Simulation summary

## interstitial carbon impurity in an asymmetric Σ75 coincidence boundary of fcc iridium, (3 4̄ 0)/(2 1̄1 10), 52.2°, site at rank 51 of 160 in descending stability according to a machine-learned interatomic potential, solute atoms per area 0.9 nm⁻²
RPBE results
remark: not checked against measurements
energy of segregation from the most favorable bulk Ir site (negative for exothermic segregation): -0.92 eV